oxygen vacancy in amorphous In–Ga–Zn–O (In:Ga:Zn = 1:1:2), mean over sites, Fermi level at the conduction band minimum, against ½O2 by HISS (remark: a learned potential made the glass; not checked against measurements; some of its traps are shallow in r2SCAN, and may ionise in a larger cell) → ΔE<sub>f</sub> (charge 0) 3.95 eV
low-cristobalite SiO<sub>2</sub>(101) carrying 4.9 single (Q³) SiOH groups per 100 Å², reaction O-H* + TiI4 → O-TiI3* + HI (first ligand exchange), 1.63 nm² cell by HSE06-D3(BJ)//r2SCAN+rVV10 with a ωB97M-V cluster correction (remark: r2SCAN+rVV10 missed its lab check on barriers) → E<sub>act</sub> (adsorbed reactants → TS) 0.78 eV, energy of the activated complex with the isolated reactants taken as zero -0.21 eV, reverse barrier from the adsorbed products 0.93 eV, overall ΔE‡ including the desorption step (greatest rise from any state to any that follows it) 0.78 eV
diffusion of the Si self-interstitial along the coincidence interface of tetragonal WSi2(110) with N-terminated TiN(111), matched at 4:9 surface cells, rotated by 0.2°, TiN strained by 1.2% and 0.4% by DFT (r2SCAN) (remark: this method missed its lab check; an idealized interface) → defect formation energy at the boundary minus that of the same defect in bulk WSi<sub>2</sub> -6.53 eV
N on O's site in amorphous Ga-Zn oxide (Ga:Zn = 1:1), at an O site originally bonded to Ga at 1.79 Å, Zn at 1.90 Å, Zn at 1.95 Å by DD-PBE0 (remark: a learned potential made the glass; not checked against measurements, and a related check on crystals missed; a single hole may be bound too weakly; one site in one model) → (0/−) defect level below the bottom of the conduction band 1.49 eV, acceptor ionization energy (0/−) 2.62 eV
ZrRuAs (space group P-62m), r2SCAN structure by PBEsol + Boltzmann transport with a constant mean free path (remark: the same calculation in r2SCAN missed its lab check; so anisotropic that a polycrystal's value can lie far from the mean) → Hall carrier density at 295 K from the absolute value of the average Hall coefficient 0.849 ×10²² cm⁻³, μ<sub>H</sub>/λ at 295 K (mean free path λ in nm) 4.59 cm2/V·s
W(110) (bare) against a-Si<sub>3</sub>N<sub>4</sub> terminated by NH<sub>2</sub> at 4.3 per nm² and NH at 4.3 per nm², initial uptake of tetrakis(dimethylamido)hafnium after the inhibitor chlorotrimethylsilane (100 Pa; a full layer wherever it stays), precursor at 10 Pa by transition-state theory on r2SCAN+rVV10 (no better than guessing on published processes) (remark: this method missed its lab check on sticking probabilities; first steps on ideal surfaces, not a film's selectivity; one patch of a glass that a learned potential made; the slab has a lower form; this approach missed its lab check on selectivity; uptake on W(110) may be too high) → log10 of the ratio of the uptake rate on W(110) to that on Si<sub>3</sub>N<sub>4</sub> at 150 °C -8.6, log10 of the ratio of the uptake rate on W(110) to that on Si<sub>3</sub>N<sub>4</sub> at 250 °C -7.3, log10 of the ratio of the uptake rate on W(110) to that on Si<sub>3</sub>N<sub>4</sub> at 350 °C -6.2
the gas-phase dissociation CHClI → CHI + Cl by CCSD(T)//ωB97X-D3(BJ) (remark: not checked against measurements; a ground state's spin is unsure; spin-contaminated) → D_0 3.63 eV
the aqueous cleavage of the Hf-O bond of Hf(OH)3-OHf(OH)3 (a cluster model of HfO2) by HF2⁻, 3 further explicit waters, etchant at 1 mol/L, an alternative to the lowest path found, a path on which the metal first binds the new group by r2SCAN-D4/SMD//B3LYP-D4 (remark: this method missed its lab check; the metal has fewer neighbors than in many solids, so may react far more easily than its film; the metal may hold too few waters; ωB97M-V's barriers on metals are below measured ones; forms with a further bridge, which can be much lower, were left out) → ΔG‡ at 25 °C (maximum rise in G from the reactants or any prior minimum) 45.1 kJ/mol
CsCl-type RuAl, Pd<sub>Ru</sub> by RPBE (remark: not checked against measurements) → relaxation volume 1.2 Å^3, biaxial strain coefficient of the formation energy, (001) plane, tensile strain positive -16 meV/%, strain derivative of the defect formation energy under uniaxial tension along [100] -5 meV/%
amorphous 3:1:2 indium-gallium-zinc oxide, O atom (bonded to 3 In at 2.07 to 2.14 Å), defect-free, quenched sample 4 by DFT (r2SCAN) (remark: such values missed their lab check; a learned potential made the glass) → oxygen-17 quadrupolar coupling C_Q 2.65 MHz, asymmetry parameter of the nuclear quadrupole interaction 0.82
elementary step CH<sub>3</sub>NH* → CH<sub>3</sub>N* + H* on the Si-terminated (210) surface of TiSi (cell with b < c < a) by harmonic transition-state theory on rev-vdW-DF2 (remark: this method missed its lab check on barriers) → lg(k<sub>fwd</sub>/s⁻¹) at 200 °C 6.7, lg(k<sub>fwd</sub>/s⁻¹) at 300 °C 7.9, lg(k<sub>fwd</sub>/s⁻¹) at 400 °C 8.7, log₁₀(k_−1/s⁻¹), reverse step, per site with θ = 1 for each reacting adsorbate, T = 300 °C 2.1
Σ9 (114)[1-10] STGB in fcc Ag by DFT (r2SCAN) (remark: a lower structure may exist; may depend on the cell's size) → largest interstitial void radius, measured to the nearest nucleus 2.18 Å
hydrogenated amorphous silicon carbonitride (SiCN:H) with 39% H (modelled as Si36N22C28H54), reaction Si-H + H2 → Si-H + H2 of one molecule with one Si-H bond, at one 1.48 Å bond picked as typical, with the attacked Si bonded to 1 H, 1 N and 2 C, and the leaving H to 1 Si by rev-vdW-DF2 on r2SCAN+rVV10 geometries (remark: not checked against measurements; the glass is a bond-switching model) → energy of the unreacted molecule adjacent to the bond vs. the isolated molecule and guest-free glass -0.15 eV
amorphous ternary oxide containing indium and gallium in a mole ratio of 1 to 1, O atom (bonded to 2 In and 2 Ga; 3.86 Å from the defect) at interstitial H (charge +1; as a hydroxyl; nearest metals In at 2.6 Å, In at 2.7 Å, In at 2.7 Å, In at 3.0 Å and Ga at 3.0 Å) by LAK on r2SCAN geometries (remark: such values missed their lab check; a learned potential made the glass; includes a lasting rearrangement of the glass) → oxygen-17 quadrupolar coupling C_Q -2.08 MHz
wurtzite ZnO with Mg on 25% of the cation sites, with the dopants confined to every second basal plane, stress-free, Zn36Mg12O48 cell by DFT (PBEsol) (remark: the same calculation in HSE06 missed its lab check) → computed E<sub>g</sub> (counting any defect levels) 1.2 eV
Nb (space group Im-3m), freestanding (111) thin film (t = 0.67 nm), 7 atomic layers by RPBE on rescaled r2SCAN geometries (remark: not checked against measurements) → per-atom excess energy E<sub>exc</sub> vs. bulk (0 K) 0.764 eV per atom, energy relative to bulk, normalised to the nominal surface area (T = 0 K) 2.22 J/m^2